cubic LAO, biaxially strained by +2.4% in the (001) plane, cell otherwise fixed by HSE06@PBE => computed band gap 4.85 eV; vs measured: unstrained LaAlO3 (perovskite): band gap 5.6 eV (d-state bandgap)